First-principles data

According to PBEsol, WCu8 (I4/mmm) (on the lattice of WIr8) has a mean distance to the nearest neighbour of 2.677 Å and a mean distance from the Cu site to its 12 nearest neighbours of 2.721 Å. According to rMS-RPBEl, hexagonal SnSc3O2 (No. 194) has a volume of 15.1 Å³/atom. At the MACE-MPA-0 (machine-learned potential) level, half-Heusler BiNiNd shows a volume of 24.2 Å³/atom. According to PBE+U, CuPdFeF6 (P42nm) has a net magnetic moment of 0.33 μB/atom. According to PET-OMat-S (machine-learned potential), cubic InAg7 (No. 225) has a longitudinal speed of sound in a polycrystal of 3.389 km/s, a transverse speed of sound in a polycrystal of 1.472 km/s and an elastic Debye temperature of 187.5 K. At the HSE12 level, orthorhombic ordered Cs1.5Na0.5PdH2 (No. 38) shows a calculated smallest direct gap of 1.472 eV. At the MACE-MPA-0 (machine-learned potential) level, rhombohedral SnZnSe3 (No. 148) shows a bulk modulus of 28 GPa. According to PBEsol, trigonal Fe6O (No. 162) has a formation energy of -0.08 eV/atom.